{"compound": "hexagonal LaNi2Ga(10-10)", "space_group": "P6_3/mmc, hexagonal", "system": "14.4 Å thin film", "method": "HSEsol", "remark": "doubtful: it includes the strain energy of another functional's geometry", "surface formation energy [J m⁻²]": 1.7}
{"compound": "rhombohedral ZrSn2Se6", "space_group": "R-3, rhombohedral", "system": "nanosheet, 2 layers thick", "method": "BEEF-vdW", "theoretical Eg (direct) [eV]": 0.568}
{"compound": "monoclinic KAuBr3", "space_group": "C2/m, monoclinic", "method": "DFT-r2SCAN", "theoretical Eg (direct) [eV]": 0.835}
{"compound": "tetragonal BaMgAg2In(100)", "space_group": "I-4m2, tetragonal", "system": "9.0 Å thin film", "method": "GAM", "electronic density of states near the Fermi level (within about 0.2 eV) [states/eV per atom]": 0.535}
{"compound": "monoclinic GdS2(001)", "space_group": "P2_1/c, monoclinic", "system": "15.5 Å thin film", "method": "DFT-r2SCAN", "E_vac − E_CBM [eV]": 4.0}
{"compound": "tetragonal V2MoRu3", "space_group": "P4/mmm, tetragonal", "method": "DFT-PBEsol", "E_form [eV atom⁻¹]": -0.1}
{"compound": "pyrite-type MgO2", "system": "substitutional ruthenium on the magnesium site, substituted fraction x = 1/8", "method": "DFT-PBEsol", "substitution energy E_sub [eV]": 4.2}
{"compound": "triclinic MgS2O7", "space_group": "P-1, triclinic", "system": "substitutional vanadium on the sulfur site (4-fold site), substituted fraction x = 1/8", "method": "HISS", "theoretical gap between the highest occupied and lowest unoccupied levels [eV]": 3.740, "M_tot per cell [μ_B]": 1, "maximum atom-resolved spin moment [μ_B]": 0.806}